[r2SCAN ΔSCF on r2SCAN+rVV10 geometries] clean (110) surface of RuAl, I atom (bonded to Si; one of 2 alike) of intact adsorbed SiI4, surface coverage 1.00 nm⁻² (remark: not checked against measurements; at best metastable, as a reacted form is lower): initial-state contribution to the I 3d5/2 core-level shift relative to I bonded to Si in gas-phase SiI₄, with the work function of the adsorbate-free surface added = -0.66 eV